Computed values

According to HSE, NbRh (P2/m, no. 10) has a near-Fermi-level density of states (DOS, window half-width ≈ 0.2 eV) of 0.776 states/eV per atom.
At the HISS level, La2Al3Ge (Pmm2, no. 25) (remark: doubtful) shows a near-Fermi-level density of states (DOS, window half-width ≈ 0.2 eV) of 0.308 states/eV per atom.